Relaxed structures from a DFT study of Sn on Si's site at the C core of the 90° Shockley partial in SiC (F-43m)

They can include metastable forms and reference structures, such as a clean host or a free molecule. Learned potentials proposed many of the starting structures, and made any amorphous part.

The defect in the dipole's cell (C288Si287Sn), relaxed in r2SCAN:
576
Lattice="15.0888 -15.1411 0.0158 16.9147 15.1411 -0.0209 0 0 12.3218" pbc="T T T"
Si 17.461 -12.284 0.011
C 12.059 -10.414 0.01
Si 13.84 -9.777 0.009
C 13.826 -7.882 0.006
C 8.459 -7.847 0.016
Si 15.609 -7.255 0.006
C 15.644 -5.365 0.005
C 20.929 -5.384 0.006
Si 22.701 -4.789 0.022
Si 6.6 -4.687 0.011
Si 17.43 -4.738 0.003
C 17.531 -2.852 0.002
C 22.755 -2.904 0.023
C 27.848 -2.921 0.007
C 6.524 -2.798 0.006
Si 2.874 -2.192 0.011
Si 14.032 -2.196 0.002
C 2.616 -0.306 0.032
C 14.289 -0.314 0.003
Si 0.812 0.322 0.004
Si 6.05 0.363 0.016
C 16.265 2.21 -0.002
C 27.276 2.155 0.005
Si 18.062 2.842 -0.006
Si 29.051 2.829 -0.006
Si 12.82 2.898 0
C 18.15 4.733 0
C 12.866 4.763 0.005
C 23.553 4.876 0.025
Si 14.628 5.377 0.002
Si 19.948 5.357 0.003
Si 25.371 5.378 0.004
C 9.341 7.24 -0.003
C 14.636 7.254 0.006
C 19.966 7.257 0.001
Si 11.105 7.85 0.02
Si 16.4 7.888 -0.001
Si 21.753 7.903 0.006
C 11.083 9.712 0.048
C 16.364 9.775 -0.004
C 21.729 9.801 -0.004
Si 12.829 10.352 0.006
Si 18.127 10.411 -0.007
C 18.031 12.3 -0.015
Si 14.473 12.906 -0.018
Si 10.912 0.501 0.138
Sn 23.529 2.743 0.073
Si 24.526 -2.326 0.167
C 25.063 -0.501 0.596
Si 8.812 0.506 1.166
C 26.597 -0.496 1.313
C 9.41 -2.727 1.449
C 13.06 -12.935 1.547
Si 14.82 -12.295 1.55
C 14.742 -10.405 1.549
C 20.032 -10.367 1.53
Si 16.509 -9.771 1.547
C 11.133 -7.883 1.546
C 16.493 -7.885 1.545
C 21.777 -7.883 1.538
Si 12.933 -7.252 1.548
Si 18.263 -7.252 1.544
Si 23.548 -7.296 1.55
C 12.967 -5.351 1.547
C 18.293 -5.371 1.544
C 7.551 -5.285 1.548
Si 20.068 -4.757 1.546
Si 9.37 -4.654 1.508
Si 14.772 -4.73 1.546
C 20.15 -2.873 1.54
C 14.876 -2.837 1.548
Si 16.692 -2.207 1.54
Si 11.338 -2.149 1.526
C 22.18 -0.383 1.493
C 16.925 -0.321 1.529
Si 18.745 0.305 1.504
Si 30.177 0.312 1.511
C 3.262 2.23 1.533
C 13.642 2.219 1.541
C 18.921 2.197 1.542
C 8.447 2.32 1.466
Si 15.417 2.849 1.542
Si 20.739 2.798 1.549
Si 4.984 2.904 1.516
Si 10.198 2.947 1.524
C 15.493 4.736 1.542
C 20.845 4.711 1.541
C 26.245 4.666 1.538
C 10.219 4.795 1.538
Si 6.698 5.401 1.507
Si 11.989 5.38 1.544
Si 17.273 5.369 1.541
C 17.29 7.26 1.541
Si 13.748 7.872 1.547
Si 19.07 7.893 1.54
C 13.715 9.748 1.549
C 19.04 9.79 1.536
Si 15.463 10.395 1.536
Si 20.819 10.438 1.536
C 15.372 12.28 1.524
Si 17.11 12.931 1.523
C 16.89 14.822 1.518
Si 11.136 -9.803 1.551
Si 7.546 -7.215 1.561
C 23.543 -5.448 1.559
Si 25.293 -4.84 1.625
C 3.824 -2.808 1.555
Si 21.927 -2.277 1.555
Si 26.967 -2.331 1.554
Si 5.609 -2.14 1.568
C 5.336 -0.254 1.613
C 11.753 -0.298 1.589
Si 3.481 0.345 1.563
Si 13.496 0.328 1.559
Si 26.306 2.717 1.581
Si 22.646 5.376 1.579
C 11.99 7.242 1.556
C 22.659 7.287 1.561
C 25.263 -2.996 1.716
C 24.497 2.024 1.823
Si 23.947 0.196 1.906
C 9.09 -0.274 2.893
Si 8.6 -2.101 3.022
C 29.283 -0.337 3.012
Si 21.34 0.265 3.02
Si 27.411 0.264 2.966
Si 7.578 2.948 3.014
C 7.58 4.801 3.042
C 15.719 -12.926 3.089
Si 17.468 -12.286 3.092
C 12.057 -10.42 3.089
C 17.397 -10.402 3.087
Si 13.839 -9.78 3.087
Si 19.151 -9.761 3.081
C 8.442 -7.88 3.095
C 13.827 -7.885 3.086
C 19.133 -7.889 3.083
Si 15.61 -7.256 3.085
Si 20.896 -7.276 3.08
Si 10.238 -7.229 3.083
C 15.647 -5.366 3.084
C 20.904 -5.42 3.086
C 10.257 -5.3 3.07
Si 22.67 -4.851 3.092
Si 12.081 -4.703 3.087
Si 17.432 -4.736 3.083
Si 6.651 -4.63 3.095
C 22.675 -3.026 3.091
C 27.85 -2.904 3.101
C 12.163 -2.804 3.096
C 17.534 -2.849 3.08
C 6.645 -2.664 3.092
Si 2.866 -2.195 3.089
Si 14.022 -2.191 3.091
Si 19.325 -2.226 3.077
C 2.624 -0.305 3.087
C 14.29 -0.308 3.113
C 19.543 -0.338 3.057
Si 0.825 0.324 3.07
Si 10.862 0.348 3.091
Si 16.096 0.323 3.088
C 11.012 2.237 3.06
C 16.27 2.211 3.083
C 21.656 2.155 3.093
C 27.278 2.164 3.082
C 5.823 2.353 3.068
Si 18.065 2.841 3.082
Si 29.052 2.821 3.068
Si 12.786 2.854 3.076
C 12.845 4.734 3.083
C 18.155 4.736 3.08
C 23.547 4.682 3.125
Si 25.354 5.33 3.086
Si 9.343 5.399 3.073
Si 14.617 5.362 3.082
Si 19.954 5.361 3.083
C 14.629 7.244 3.085
C 9.339 7.251 3.082
C 19.975 7.268 3.081
Si 11.108 7.845 3.101
Si 16.396 7.883 3.08
Si 21.766 7.924 3.092
C 11.092 9.697 3.129
C 16.36 9.77 3.076
C 21.759 9.842 3.08
Si 12.828 10.357 3.094
Si 18.124 10.408 3.074
C 18.026 12.297 3.064
Si 14.467 12.916 3.056
Si 6.014 0.503 3.215
Si 23.547 2.749 3.23
Si 24.357 -2.361 3.277
C 23.842 -0.536 3.754
Si 8.105 0.512 4.251
C 22.298 -0.51 4.409
C 26.734 -0.382 4.547
C 8.437 2.321 4.549
C 13.053 -12.938 4.626
Si 14.818 -12.299 4.629
C 14.739 -10.409 4.629
C 20.031 -10.364 4.63
Si 11.153 -9.78 4.629
Si 16.507 -9.774 4.627
C 11.141 -7.872 4.623
C 16.49 -7.887 4.626
C 21.779 -7.882 4.621
Si 18.26 -7.256 4.623
Si 23.548 -7.286 4.638
Si 7.543 -7.229 4.637
Si 12.937 -7.248 4.625
C 12.972 -5.351 4.622
C 18.288 -5.377 4.624
C 23.546 -5.433 4.645
C 7.549 -5.298 4.633
Si 20.061 -4.77 4.623
Si 9.364 -4.661 4.623
Si 14.776 -4.73 4.624
C 20.134 -2.897 4.622
C 3.805 -2.826 4.625
C 14.884 -2.841 4.624
C 9.402 -2.733 4.619
Si 21.904 -2.335 4.613
Si 26.962 -2.276 4.632
Si 16.697 -2.205 4.621
Si 5.574 -2.142 4.629
C 16.935 -0.319 4.621
Si 3.419 0.337 4.646
Si 13.431 0.34 4.649
Si 18.738 0.314 4.603
Si 30.158 0.309 4.571
C 3.257 2.23 4.621
C 13.629 2.221 4.622
C 18.942 2.204 4.617
Si 15.413 2.847 4.62
Si 20.771 2.819 4.62
Si 26.347 2.806 4.643
Si 4.98 2.91 4.619
Si 10.192 2.901 4.598
C 15.49 4.735 4.622
C 20.838 4.721 4.626
C 26.282 4.711 4.622
C 10.215 4.767 4.608
Si 22.646 5.343 4.648
Si 6.7 5.399 4.593
Si 11.983 5.369 4.626
Si 17.272 5.366 4.62
C 11.987 7.234 4.638
C 17.288 7.257 4.62
C 22.663 7.263 4.63
Si 13.747 7.866 4.626
Si 19.068 7.888 4.62
C 13.717 9.741 4.627
C 19.036 9.782 4.614
Si 15.462 10.396 4.615
Si 20.812 10.429 4.616
C 15.371 12.286 4.602
Si 17.111 12.932 4.602
C 16.892 14.825 4.584
Si 25.304 -4.833 4.685
C 25.283 -2.985 4.743
Si 11.294 -2.153 4.651
C 5.163 -0.28 4.681
C 11.572 -0.269 4.695
C 24.562 2.139 4.768
Si 24.988 0.253 4.962
C 7.824 -0.283 5.96
Si 21.509 0.256 6.049
Si 8.319 -2.136 6.093
C 19.63 -0.34 6.103
C 29.364 -0.34 6.125
Si 27.571 0.261 6.081
C 21.686 2.156 6.137
C 5.874 2.257 6.144
Si 7.587 2.935 6.102
C 7.579 4.79 6.128
Si 9.344 5.386 6.147
C 18.031 12.3 6.145
Si 14.472 12.907 6.143
C 15.717 -12.926 6.17
Si 17.463 -12.284 6.172
C 12.058 -10.414 6.171
C 17.398 -10.397 6.168
Si 13.84 -9.777 6.17
Si 19.15 -9.743 6.163
C 8.443 -7.879 6.177
C 13.825 -7.882 6.167
C 19.139 -7.87 6.163
Si 15.61 -7.254 6.167
Si 20.908 -7.256 6.162
Si 10.242 -7.239 6.164
C 15.646 -5.363 6.166
C 20.929 -5.383 6.167
C 10.272 -5.326 6.15
Si 22.702 -4.79 6.183
Si 6.6 -4.692 6.172
Si 12.091 -4.714 6.162
Si 17.433 -4.735 6.164
C 22.755 -2.905 6.185
C 27.848 -2.919 6.168
C 6.524 -2.801 6.166
C 12.194 -2.823 6.161
C 17.537 -2.846 6.162
Si 2.873 -2.191 6.172
Si 14.032 -2.197 6.163
Si 19.335 -2.223 6.153
C 2.616 -0.306 6.193
C 14.291 -0.314 6.164
Si 0.814 0.323 6.164
Si 16.089 0.322 6.152
Si 6.05 0.363 6.177
C 16.273 2.211 6.159
C 27.278 2.157 6.166
C 11.066 2.346 6.153
Si 18.075 2.843 6.155
Si 23.544 2.756 6.228
Si 29.053 2.83 6.154
Si 12.818 2.898 6.16
C 18.151 4.734 6.161
C 23.548 4.685 6.188
C 12.865 4.764 6.166
Si 25.353 5.332 6.165
Si 14.627 5.378 6.163
Si 19.948 5.356 6.165
C 9.341 7.239 6.158
C 14.635 7.255 6.166
C 19.965 7.255 6.163
Si 11.105 7.848 6.181
Si 16.399 7.889 6.16
Si 21.754 7.891 6.167
C 11.084 9.71 6.209
C 16.363 9.775 6.156
C 21.729 9.793 6.157
Si 12.829 10.353 6.166
Si 18.126 10.411 6.153
Si 24.526 -2.33 6.331
Si 10.91 0.501 6.298
C 25.061 -0.507 6.769
Si 8.811 0.506 7.327
C 26.596 -0.497 7.477
C 9.409 -2.73 7.609
C 22.168 -0.386 7.648
C 8.447 2.319 7.627
C 13.067 -12.935 7.702
Si 14.824 -12.294 7.709
C 14.743 -10.405 7.709
C 20.032 -10.367 7.691
Si 11.135 -9.803 7.712
Si 16.51 -9.77 7.708
C 11.132 -7.885 7.707
C 16.494 -7.884 7.706
C 21.777 -7.884 7.698
Si 12.932 -7.253 7.708
Si 18.263 -7.251 7.704
Si 23.548 -7.297 7.711
Si 7.545 -7.227 7.719
C 12.967 -5.351 7.708
C 18.293 -5.37 7.704
C 23.544 -5.45 7.719
C 7.549 -5.293 7.708
Si 20.068 -4.756 7.706
Si 9.367 -4.658 7.669
Si 14.773 -4.729 7.707
C 20.149 -2.872 7.701
C 3.823 -2.808 7.714
C 14.878 -2.836 7.709
Si 21.924 -2.277 7.714
Si 26.967 -2.334 7.716
Si 11.337 -2.15 7.687
Si 16.695 -2.205 7.7
Si 5.609 -2.141 7.728
C 11.753 -0.299 7.749
C 16.932 -0.319 7.688
Si 3.481 0.345 7.724
Si 13.496 0.328 7.719
Si 18.757 0.31 7.66
Si 30.18 0.312 7.67
C 3.263 2.23 7.694
C 13.64 2.22 7.7
C 18.955 2.199 7.689
Si 26.279 2.725 7.708
Si 20.792 2.804 7.694
Si 4.984 2.904 7.677
Si 10.197 2.946 7.685
Si 15.416 2.85 7.698
C 15.492 4.737 7.702
C 20.845 4.711 7.703
C 26.247 4.667 7.699
C 10.219 4.795 7.699
Si 22.653 5.332 7.727
Si 6.698 5.401 7.668
Si 11.988 5.38 7.705
Si 17.272 5.37 7.7
C 11.989 7.241 7.718
C 17.289 7.261 7.701
C 22.666 7.257 7.709
Si 13.748 7.871 7.708
Si 19.069 7.893 7.7
C 13.715 9.747 7.709
C 19.04 9.79 7.696
Si 15.463 10.395 7.697
Si 20.818 10.438 7.693
C 15.373 12.28 7.683
Si 17.11 12.931 7.684
C 16.891 14.822 7.678
Si 25.294 -4.843 7.786
C 5.336 -0.255 7.774
C 24.385 2.103 7.793
C 25.266 -3.001 7.876
Si 23.918 0.224 8.026
C 9.09 -0.275 9.053
Si 27.417 0.262 9.119
C 15.719 -12.926 9.249
C 12.058 -10.419 9.248
C 17.397 -10.402 9.248
Si 13.839 -9.78 9.248
Si 19.151 -9.761 9.242
C 13.827 -7.885 9.246
C 19.133 -7.89 9.243
Si 15.611 -7.255 9.246
Si 20.896 -7.277 9.241
Si 10.239 -7.227 9.245
C 15.647 -5.366 9.245
C 20.903 -5.421 9.246
C 10.258 -5.299 9.231
Si 12.082 -4.702 9.247
Si 17.432 -4.736 9.244
C 22.673 -3.029 9.249
C 17.534 -2.849 9.241
Si 2.866 -2.195 9.249
Si 19.325 -2.226 9.239
Si 8.6 -2.101 9.182
C 2.624 -0.305 9.248
C 19.543 -0.337 9.218
C 29.288 -0.338 9.169
Si 0.825 0.324 9.231
Si 16.097 0.323 9.245
Si 21.339 0.265 9.18
C 11.012 2.237 9.22
C 16.27 2.211 9.234
C 27.279 2.164 9.209
C 5.823 2.352 9.229
Si 18.065 2.841 9.226
Si 29.052 2.821 9.213
Si 7.578 2.948 9.176
Si 12.786 2.854 9.236
C 12.845 4.734 9.244
C 18.155 4.736 9.237
C 7.58 4.801 9.203
Si 25.357 5.332 9.248
Si 9.343 5.398 9.234
Si 14.617 5.362 9.242
Si 19.954 5.361 9.241
C 14.629 7.244 9.246
C 9.339 7.251 9.243
C 19.975 7.268 9.239
Si 16.396 7.883 9.241
Si 21.767 7.923 9.238
C 16.36 9.77 9.237
C 21.759 9.842 9.231
Si 18.124 10.408 9.234
C 18.026 12.297 9.225
Si 14.469 12.914 9.215
Si 17.468 -12.286 9.253
C 8.443 -7.879 9.257
Si 22.669 -4.853 9.252
Si 6.651 -4.63 9.252
C 27.853 -2.91 9.26
C 12.164 -2.804 9.257
C 6.646 -2.664 9.252
Si 14.022 -2.191 9.251
C 14.291 -0.308 9.272
Si 10.862 0.347 9.252
C 21.657 2.155 9.26
Si 23.55 2.751 9.31
C 23.549 4.683 9.291
Si 11.108 7.844 9.263
C 11.093 9.695 9.29
Si 12.829 10.354 9.254
Si 24.355 -2.361 9.426
Si 6.014 0.502 9.376
C 23.841 -0.535 9.885
Si 8.105 0.512 10.412
C 22.296 -0.51 10.566
C 26.754 -0.397 10.701
Si 30.158 0.309 10.73
C 24.665 2.081 10.741
C 8.437 2.321 10.71
C 16.892 14.825 10.744
C 13.045 -12.938 10.782
Si 14.814 -12.3 10.788
C 14.738 -10.409 10.789
C 20.031 -10.364 10.791
Si 11.157 -9.776 10.79
Si 16.506 -9.774 10.788
C 11.145 -7.867 10.784
C 16.49 -7.888 10.787
C 21.779 -7.882 10.782
Si 18.26 -7.256 10.783
Si 23.548 -7.286 10.799
Si 7.546 -7.216 10.795
Si 12.939 -7.246 10.785
C 18.287 -5.378 10.785
C 23.546 -5.432 10.806
C 7.55 -5.289 10.792
C 12.974 -5.35 10.782
Si 20.061 -4.771 10.784
Si 25.303 -4.831 10.844
Si 9.367 -4.656 10.783
Si 14.776 -4.73 10.784
C 20.133 -2.898 10.783
C 3.806 -2.827 10.784
C 14.883 -2.841 10.784
C 9.403 -2.73 10.78
Si 21.904 -2.337 10.771
Si 26.967 -2.283 10.789
Si 11.295 -2.151 10.812
Si 16.694 -2.207 10.782
Si 5.574 -2.141 10.789
C 5.163 -0.28 10.842
C 16.929 -0.322 10.781
Si 3.419 0.337 10.807
Si 13.432 0.34 10.808
Si 18.728 0.309 10.762
C 3.256 2.23 10.783
C 13.63 2.221 10.781
C 18.911 2.202 10.765
Si 15.415 2.846 10.776
Si 20.723 2.814 10.763
Si 26.383 2.808 10.772
Si 4.979 2.91 10.781
Si 10.193 2.901 10.759
C 15.491 4.734 10.782
C 20.838 4.721 10.787
C 26.287 4.718 10.783
C 10.215 4.766 10.77
Si 6.699 5.399 10.754
Si 11.983 5.369 10.787
Si 17.272 5.365 10.779
Si 22.64 5.387 10.793
C 11.988 7.234 10.799
C 17.289 7.256 10.78
C 22.657 7.293 10.777
Si 13.748 7.865 10.788
Si 19.069 7.889 10.78
C 13.718 9.739 10.788
C 19.036 9.783 10.774
Si 15.463 10.396 10.776
Si 20.813 10.429 10.773
C 15.371 12.285 10.763
Si 17.111 12.932 10.762
C 25.282 -2.98 10.899
C 11.572 -0.268 10.855
Si 25.017 0.233 11.075
C 7.825 -0.281 12.122
Si 21.465 0.223 12.217
Si 27.574 0.259 12.24
C 15.713 -12.926 12.331
C 17.397 -10.397 12.329
Si 19.149 -9.743 12.324
C 19.138 -7.87 12.324
Si 20.908 -7.256 12.323
Si 10.251 -7.223 12.325
C 10.278 -5.315 12.311
Si 12.094 -4.709 12.323
C 12.196 -2.819 12.322
Si 19.325 -2.234 12.315
Si 8.319 -2.134 12.254
C 19.606 -0.361 12.268
C 29.367 -0.341 12.286
Si 16.085 0.322 12.313
C 21.488 2.095 12.297
C 5.874 2.257 12.305
C 11.068 2.346 12.314
Si 7.588 2.934 12.263
C 7.579 4.79 12.289
Si 9.345 5.386 12.308
